formula & symmetry & system & method & result & experiment \\
\hline
Fe$_{6}$MnSi & #65 & - & DFT (r2SCAN) & electrons per atom (filled shells, Mn 3d) 5.5; band centre from the Fermi level (filled shells, Mn 3d) -3.82 eV; electrons per atom (filled shells, Fe 3d) 6.8; band centre from the Fermi level (filled shells, Fe 3d) -2.71 eV; electrons per atom (filled shells, Si 3p) 3.3; band centre from the Fermi level (filled shells, Si 3p) -4.84 eV & - \\
rubidium sodium aluminum chloride (Rb₂NaAlCl₆) & Fm3̄m & - & r²SCAN+rVV10 & bulk over shear modulus 1.69; longitudinal sound speed 4.23 km/s; transverse sound speed 2.43 km/s; mean sound speed 2.70 km/s; Debye temperature 274 K; minimum lattice thermal conductivity 0.59 W/(m K) & - \\
Zr5Ni2Sb & I4/mcm & 121Sb Mössbauer spectrum & DFT (r2SCAN) & isomer shift against InSb (Sb) 2.27 mm/s; quadrupole coupling (Sb) -1.28 mm/s; field gradient Vzz (Sb) 2.91 ×10²¹ V/m²; field gradient's asymmetry (Sb) 0.00 & - \\
tetragonal magnesium fluoride & - & - & DFT (r2SCAN) & elastic constant (C11) 144 GPa; elastic constant (C12) 95.6 GPa; elastic constant (C13) 65.3 GPa; elastic constant (C33) 209 GPa; elastic constant (C44) 57.1 GPa; elastic constant (C66) 102 GPa & C11 138 GPa (single crystal), C12 89.5 GPa (sellaite, single crystal), C13 61.5 GPa (tetragonal, single crystal, 298 K), C33 204.7 GPa (sellaite, single crystal), C44 56.4 GPa (tetragonal, single crystal, 298 K), C66 95.5 GPa (tetragonal, single crystal, 298 K) \\
CrPPt$_{5}$ & #123 & - & DFT (r2SCAN) & sizes of spin moments (with spin-orbit coupling, Cr) 3.32 μB; net spin moment (with spin-orbit coupling) 3.45 μB per formula unit & - \\
Na$_{2}$Ni$_{3}$O$_{7}$ & #2 & - & r²SCAN+U & net moment 0.0 μB per atom & - \\
LaIr3 & R-3m & - & DFT (r2SCAN) & mean Bader charge (La) 1.57 e; mean Bader charge (Ir) -0.52 e & - \\
Au$_{3}$O$_{2}$Rb$_{5}$ & #55 & - & r²SCAN+rVV10 & energy of formation -0.8 eV per atom & - \\
BiPdPt & #12 & - & DFT (r2SCAN) & colour CIELAB (L*) 83; colour CIELAB (a*) 0.00; colour CIELAB (b*) 7; colour CIELAB (C*) 7 & - \\
C$_{2}$H$_{12}$FeN$_{10}$O$_{6}$ & #2 & - & r²SCAN+rVV10 & magnetisation 0.17 T; spin polarisation at Fermi level -100 % & - \\
Cu$_{3}$NbSeTe$_{3}$ & #160 & - & hybrid DFT (HSE06) & calculated least direct gap 2.13 eV; calculated band gap with spin-orbit coupling 1.40 eV; calculated least direct gap with spin-orbit coupling 2.11 eV & - \\
C$_{10}$H$_{6}$BrNO$_{2}$ & #2 & - & r²SCAN + spin-orbit coupling & r2SCAN gap with the coupling 1.81 eV & - \\